First-principles data

According to PBEsol, a (100) slab of monoclinic Co-Ni-Al compound CoNi2Al4 (space group C2/m) (film thickness 13.1 Å) has a mean density of states in a window of roughly ±0.2 eV centred on E_F of 0.369 states/eV per atom.